Computed values

FeMo3S4 in P-1
functional: r²SCAN
√⟨u²⟩ per Cartesian component for Fe at 298 K: 0.118 angstrom
√⟨u²⟩ per Cartesian component for Mo at 298 K: 0.060 angstrom
√⟨u²⟩ per Cartesian component for S at 298 K: 0.076 angstrom